{"compound": "trigonal Lu2O2Se", "space_group": "P-3m1, #164", "method": "DFT (PBEsol)", "lowest optical phonon at the zone centre (negative if imaginary) [cm⁻¹]": 101.3, "mean electronic relative permittivity": 5.861, "long-wavelength refractive index (mean over directions)": 2.421, "birefringence (extraordinary less ordinary index)": -0.024}
{"compound": "tetragonal MgCd3Te4", "space_group": "P-4m2, #115", "method": "PET-OMAD-S+D3(BJ) (machine-learned potential)", "lowest optical phonon at the zone centre (negative if imaginary) [cm⁻¹]": 27.82}
{"compound": "rhombohedral MgHg3S2Se2", "space_group": "R3m, #160", "method": "MACE-MPA-0 (machine-learned potential)", "lowest optical phonon at the zone centre (negative if imaginary) [cm⁻¹]": -96.01}
{"compound": "orthorhombic La2AuGe", "space_group": "Amm2, #38", "method": "PET-OMat-S (machine-learned potential)", "lowest optical phonon at the zone centre (negative if imaginary) [cm⁻¹]": 61.77}
{"compound": "rhombohedral HfSi5C6", "space_group": "R3, #146", "system": "(0001) plane strained biaxially by -1.5%", "method": "DFT (r2SCAN)", "lowest optical phonon at the zone centre (negative if imaginary) [cm⁻¹]": 133.3, "mean electronic relative permittivity": 7.850, "long-wavelength refractive index (mean over directions)": 2.802, "birefringence (extraordinary less ordinary index)": 0.087}
{"compound": "tetragonal IrSi", "space_group": "P4/nmm, #129", "method": "HSEsol+SOC", "lowest optical phonon at the zone centre (negative if imaginary) [cm⁻¹]": 92.50}
{"compound": "monoclinic Sn5Ge4Si3", "space_group": "Cm, #8", "method": "PET-OMat-S (machine-learned potential)", "lowest optical phonon at the zone centre (negative if imaginary) [cm⁻¹]": 33.97}
{"compound": "monoclinic InAl3Sb2As2", "space_group": "Cm, #8", "system": "(010) plane strained biaxially by -0.8%", "method": "DFT (r2SCAN)", "lowest optical phonon at the zone centre (negative if imaginary) [cm⁻¹]": 41.83}
{"compound": "β-Mg2P2O7", "space_group": "C2/m", "method": "DFT (PBEsol)", "lowest optical phonon at the zone centre (negative if imaginary) [cm⁻¹]": 60.48}
{"compound": "monoclinic Fe9Ge", "space_group": "C2/m, #12", "system": "under 10 GPa pressure", "method": "PET-OMat-S (machine-learned potential)", "lowest optical phonon at the zone centre (negative if imaginary) [cm⁻¹]": 154.1}
{"compound": "orthorhombic AlBAsSb", "space_group": "Pmm2, #25", "system": "(001) plane strained biaxially by +1%", "method": "DFT (PBEsol)", "lowest optical phonon at the zone centre (negative if imaginary) [cm⁻¹]": 69.33, "mean lattice thermal conductivity at 300 K [W/(m K)]": 40.77, "mean lattice thermal conductivity at 300 K with a single isotope of each element [W/(m K)]": 41.97}
{"compound": "monoclinic CdZn3Se2Te2", "space_group": "Pm, #6", "system": "(010) plane strained biaxially by -1.2%", "method": "PET-MAD-S 1.6 (machine-learned potential)", "lowest optical phonon at the zone centre (negative if imaginary) [cm⁻¹]": 40.34}